First-principles data

| crystal | symmetry | system | theory | remark | result | expt. |
|---|---|---|---|---|---|---|
| orthorhombic lithium metaniobate | #38 | - | PBEsol | - | density ρ 4.003 g/cc; average distance from each atom to its closest neighbor 1.875 Å; lattice parameter a 3.858 Å; length of lattice vector b 5.482 Å; unit-cell edge length c 5.800 Å; average of the 11 shortest interatomic distances from the Li site 2.725 Å | LiNbO3 (trigonal, R3c): density = 4.644 g/cm³ (293 K) |
| tetragonal ordered Cs$_{0.5}$K$_{0.5}$F | #123 | - | PBEsol | - | density ρ 3.751 g/cc; average distance from each atom to its closest neighbor 2.847 Å; lattice parameter a 4.041 Å; unit-cell edge length c 5.693 Å; average of the 6 shortest interatomic distances from the K site 2.854 Å | - |
| chalcopyrite lithium indium ditelluride | - | - | r²SCAN | - | density ρ 4.696 g/cc; average distance from each atom to its closest neighbor 2.777 Å; lattice parameter a 6.490 Å; unit-cell edge length c 12.66 Å; average of the 4 shortest interatomic distances from the In site 2.809 Å | density = 4.87 g/cm³ (tetragonal), a = 6.419, c = 12.486 Å (tetragonal) |
| fluorite-type cobalt disilicide | - | (001) biaxial strain, ε = -0.8% | PBEsol | - | density ρ 5.128 g/cc; average distance from each atom to its closest neighbor 2.296 Å; minimum distance from Co to its nearest neighbors 2.296 Å; longest Co–X distance (X = first-shell neighbor) 2.296 Å; out-of-plane strain normal to (001) 1.059 % | unstrained CoSi2 (cubic, Fm-3m): density = 4.95 g/cm³ |
| rock-salt ZnO | Fm-3m | -1% biaxial strain in the (001) plane | PBEsol | - | density ρ 6.978 g/cc; average distance from each atom to its closest neighbor 2.116 Å; minimum distance from O to its nearest neighbors 2.116 Å; longest O–X distance (X = first-shell neighbor) 2.163 Å; out-of-plane strain normal to (001) 1.224 % | unstrained ZnO (rock salt, Fm-3m): density = 6.91 g/cm³ |
| galena (lead monosulfide) | #225 | under uniaxial strain of -1.5% in the [001] direction | PBEsol | - | density ρ 7.815 g/cc; average distance from each atom to its closest neighbor 2.908 Å; minimum distance from S to its nearest neighbors 2.908 Å; longest S–X distance (X = first-shell neighbor) 2.957 Å; average Poisson strain 0.144 % | unstrained PbS (cubic, Fm-3m): density = 7500 kg/m³, or 7.5 g/cm³ (299 K) |
| trigonal CdPbTe$_2$ | #156 | - | PBEsol | - | density ρ 6.095 g/cc; average distance from each atom to its closest neighbor 2.871 Å; lattice parameter a 4.565 Å; unit-cell edge length c 8.677 Å; mean first-shell distance ⟨R⟩ for the Te site 2.909 Å | - |
| Lu2InGaO6 | P-6m2 | - | PBE | doubtful | density ρ 8.080 g/cc | - |
| B2 MnNi | - | (001) biaxial strain, ε = +1% | PBE | - | density ρ 7.543 g/cc; average distance from each atom to its closest neighbor 2.533 Å; minimum distance from Mn to its nearest neighbors 2.533 Å; longest Mn–X distance (X = first-shell neighbor) 2.533 Å; out-of-plane strain normal to (001) -1.554 % | - |
| tetragonal Al$_2$CoMo | #123 | - | PBEsol | - | density ρ 6.593 g/cc; average distance from each atom to its closest neighbor 2.512 Å; lattice parameter a 2.747 Å; unit-cell edge length c 6.972 Å; average of the 8 shortest interatomic distances from the Mo site 2.775 Å | - |
| TiGeO4 | P63mc | - | PBEsol | - | density ρ 2.256 g/cc; average distance from each atom to its closest neighbor 1.748 Å; lattice parameter a 5.771 Å; unit-cell edge length c 9.416 Å; average of the 4 shortest interatomic distances from the Ge site 1.738 Å | - |
| rhombohedral MnZnSeTe | #166 | AFM, alternating (10$\bar{1}$0) planes | LDA | - | density ρ 7.077 g/cc; average distance from each atom to its closest neighbor 2.602 Å | - |
| Cd2STe | P63mc | - | PBEsol | - | density ρ 5.448 g/cc; average distance from each atom to its closest neighbor 2.600 Å; lattice parameter a 4.354 Å; unit-cell edge length c 14.28 Å; average of the 4 shortest interatomic distances from the Cd site 2.676 Å | - |
| rhombohedral ordered W$_{0.25}$Mo$_{0.75}$O$_2$ | #148 | - | PBEsol | - | density ρ 8.060 g/cc; average distance from each atom to its closest neighbor 2.008 Å; lattice parameter a 7.009 Å; unit-cell edge length c 8.711 Å; average of the 6 shortest interatomic distances from the Mo site 2.049 Å | - |
| BaTaIr6Si4 | P6/mmm | - | PBEsol | - | density ρ 13.58 g/cc; average distance from each atom to its closest neighbor 2.533 Å; lattice parameter a 5.497 Å; unit-cell edge length c 7.404 Å; average of the 20 shortest interatomic distances from the Ta site 3.286 Å | - |
| hexagonal Cs$_5$SeCl$_3$ | #189 | - | LDA | - | density ρ 2.925 g/cc; average distance from each atom to its closest neighbor 3.275 Å; lattice parameter a 10.83 Å; unit-cell edge length c 4.751 Å; mean first-shell distance ⟨R⟩ for the Cs site 3.328 Å | - |